Simulation summary

Q: What does PBEsol+DMFT give for a neutral missing Ag atom (V_Ag) in AgCrY2C (space group P4/mmm, no. 123) (30-atom cell)?
A: The max. long-lived d moment (PM state) is 2.617 μ_B and the maximum instantaneous local moment of a d shell is 3.048 μ_B.